Simulation summary

C15H15ClN4O4 in P-1
functional: r2SCAN+rVV10
volume per atom: 9.5 A^3/atom